{"formula": "erbium orthoaluminate (ErAlO3)", "sg": "#62", "xc": "HSE06 hybrid DFT", "remark": "4f moments left out", "net magnetic moment μ [Bohr magnetons per atom]": 0.00}
{"formula": "NiRh2S4", "sg": "#12", "xc": "r2SCAN meta-GGA", "net magnetic moment μ [Bohr magnetons per atom]": 0.00}
{"formula": "Li2ZrTeO6", "sg": "#146", "xc": "HSE06 hybrid DFT", "net magnetic moment μ [Bohr magnetons per atom]": 0.00}
{"formula": "Zr2CoCuSn2", "sg": "#156", "xc": "r2SCAN meta-GGA", "net magnetic moment μ [Bohr magnetons per atom]": 0.00}
{"formula": "Th3SiBi2", "sg": "P-3m1", "xc": "r2SCAN meta-GGA", "net magnetic moment μ [Bohr magnetons per atom]": 0.00}
{"formula": "Mg2Ge3O8", "sg": "C2/m", "xc": "r2SCAN meta-GGA", "net magnetic moment μ [Bohr magnetons per atom]": 0.00}
{"formula": "ZnBeGe2N4", "sg": "#7", "xc": "r2SCAN meta-GGA", "net magnetic moment μ [Bohr magnetons per atom]": 0.00}
{"formula": "CeRh2B2C", "sg": "#139", "xc": "r2SCAN meta-GGA", "net magnetic moment μ [Bohr magnetons per atom]": 0.00}